DFT results

Fe2Co3Pd3 (space group Pmmm) by MACE-MPA-0 (machine-learned potential) -> bulk modulus 172 GPa
Co2Fe2Ni (space group I4mm) by PET-OMat-S (machine-learned potential) -> bulk modulus 167 GPa
copper ferrite (space group Fd-3m) by PET-OMat-S (machine-learned potential) -> bulk modulus 160 GPa
silicon (space group C2/m) by spline MEAM (force field) -> bulk modulus 98 GPa [experiment: Si (Fd-3m): bulk modulus = 99 GPa (experimental reference value)]